Compound	Symmetry	System	Method	Remark	Calculated E_gap [eV]	experiment
tetragonal Hg3SeTe2	I-4m2, no. 119	-	PBEsol+D3(BJ)	-	0.0	-
Au2Pd3NiIn2	Amm2	-	r2SCAN+rVV10	-	0.0	-
S8O	Pca21	at 8 GPa	r2SCAN+D3(BJ)	-	2.0	-
monoclinic C4HN5	P2_1/c, no. 14	+1% strain applied along the [100] axis	GW (G0W0 from PBEsol)	-	6.6	-
tetragonal IrAgNi2Al4	I4mm, no. 107	-	LDA	-	0.0	-
rhombohedral Cd6S5Se	R3m, no. 160	-	HSE06	-	1.7	-
monoclinic C2H4N2Se2	P2_1/c, no. 14	at p = 1 GPa	r2SCAN+D4	-	1.9	-
hexagonal Mo3VS8	P-6m2, no. 187	-	rSCAN	-	0.0	-
Cd4Sn4S2Te5Se	P2/m	-	LAK	-	0.0	-
trigonal VW3Se7Te	P3m1, no. 156	-	HSE06+D3(BJ)	doubtful	0.2	-
monoclinic ScHf2VC4	P2/m, no. 10	under biaxial strain of -3% in the (010) plane	r2SCAN	-	0.0	-
orthorhombic Mg2HgS2Te	Cmc2_1, no. 36	-	CAM-B3LYP	-	5.1	-
trigonal TaNbPt2Se6Te2	P3m1, no. 156	-	rev-vdW-DF2	-	0.0	-
87R-SiC	-	uniaxial [1-100] strain of +1.5%, laterally clamped	HSE06	-	2.8	unstrained SiC (4H, P63mc): band gap = 3.26 eV (300 K)
trigonal FeCoSi	P3m1, no. 156	under biaxial strain of -1% in the (11-20) plane	PBEsol+DMFT	-	0.0	-
C6H18Cr2N12	R-3	at 2 GPa	DD-RSH-CAM	-	7.7	-
monoclinic Sn2SiGe5C2	Cm, no. 8	under biaxial strain of -1% in the (001) plane	LDA	-	0.0	-
monoclinic HfZr2NiSi4	Pm, no. 6	under biaxial strain of -2.25% in the (010) plane	PBEsol	-	0.0	-
rhombohedral IrTe6Cl3	R-3c, no. 167	-	r2SCAN+rVV10	-	1.3	-
L11 PtCu	R-3m	-1.6% biaxial strain in the (10-10) plane	r2SCAN+rVV10	-	0.0	-
tetragonal La2RhPt3Pb4	P-4m2, no. 115	-	BEEF-vdW	-	0.0	-
tetragonal ordered Al0.8Ga0.2N	I-4, no. 82	-	HSE06	-	4.6	-
tetragonal ordered BeS0.5Se0.5	I-42d, no. 122	under biaxial strain of -3% in the (100) plane	DD-RSH-CAM	-	3.8	-
tetragonal CSe2	P4_2/mnm, no. 136	-	HSE06+D3	-	3.3	-